Computed values

crystal, system, functional, remark, energy barrier measured from the adsorbed state [eV], energy of the transition state above the separated reactants [eV], barrier for the back reaction of the adsorbed products [eV], overall kinetic barrier for reaction and desorption (largest cumulative climb between any state and a later one) [eV]
H-covered GaP(001)-2×2, "reaction Ga(CH3)3(g) + H* → Ga(CH3)2* + CH4(g) (exchange with a surface group; the molecule's C atom bonds to the surface group's H atom, and the rest of the molecule stays on the surface) at a surface P atom, one H on each dimer, 1.18 nm² cell", ωB97M-V//r2SCAN+rVV10, not checked against measurements, 1.48, 0.57, 1.49, 1.48